Calculated properties

Q: What does r²SCAN give for ZrCo₄Ag (F4̄3m)?
A: The total magnetic moment per atom is 0.98 μ_B/atom.

Q: What does r²SCAN give for Rb2MnMoN4 (C2)?
A: The total magnetic moment per atom is 0.12 μ_B/atom.

Task: estimate the r²SCAN result for CrFe₂Ni (I4̄m2).
Answer: total magnetic moment per atom 0.73 μ_B/atom

Q: What does r²SCAN give for La₈Si₅Sb (I4̄)?
A: The total magnetic moment per atom is 0.00 μ_B/atom.

Q: What does r2SCAN+U give for Sr₂CdPuO₆ (P2₁/c)?
A: The total magnetic moment per atom is 0.00 μ_B/atom.

Task: estimate the r²SCAN result for Cu₂(SO₄)₃ (C2/c).
Answer: total magnetic moment per atom 0.00 μ_B/atom

Q: What does r2SCAN+rVV10 give for RbLiPuS₃ (Cmcm)?
A: The total magnetic moment per atom is 0.67 μ_B/atom.

Q: What does r2SCAN+U+rVV10 give for K3Cu2NiBr9 (P-3m1)?
A: The total magnetic moment per atom is 0.00 μ_B/atom.

Q: What does r²SCAN give for Nb₂MnB₂ (P4/mbm)?
A: The total magnetic moment per atom is 0.00 μ_B/atom.

Task: estimate the r2SCAN+U result for MgMnSi2O6 (Pbca).
Answer: total magnetic moment per atom 0.00 μ_B/atom

Task: estimate the r²SCAN result for Cr₅Ge₃B (P6₃/mcm).
Answer: total magnetic moment per atom 0.83 μ_B/atom

Task: estimate the r2SCAN+U result for hexagonal perovskite Ba₈CoNb₆O₂₄.
Answer: total magnetic moment per atom 0.08 μ_B/atom